Compound	Symmetry	System	Theory	Result
WMoAs2Br2	P3m1	+1% isotropic strain within the (0001) plane	HSE06+D3(BJ)	computed smallest direct gap 1.534 eV
Al5B2P2As5	R3m	-	HSE	computed electronic band gap 1.11 eV
ZrHfSnS6	P3m1	-	BEEF-vdW	computed smallest direct gap 1.749 eV
NaAg3HfTe4	P-43m	-	GGA-PBEsol	Poisson's ratio from the Hill-averaged bulk and shear moduli 0.418; speed of sound (longitudinal, polycrystalline) 2.550 km/s; polycrystalline transverse sound velocity 0.957 km/s; Debye characteristic temperature from elastic data 102.6 K; directional harmonic mean hole mass ⟨1/mh*⟩⁻¹ 0.458 m0
SrLa2SnO6	R3	+2% isotropic strain within the (0001) plane	GGA-PBEsol	electron effective mass m* 0.54 m0
Pb2CaB6O12	R-3	-	mBEEF	directional harmonic mean hole mass ⟨1/mh*⟩⁻¹ 1.704 m0; median of the optical transition energies 9.309 eV
Ti5Te6Se2	C2/m	-	GGA-PBEsol	DOS near EF (about ±0.4 eV) 0.719 states/eV per atom; electron spin polarization in an energy window around EF 8.54 %; largest atomic spin magnetic moment 0.312 μB
SrSn2Te3	P-3m1	-	HSE	volume per atom 34.2 Å^3/atom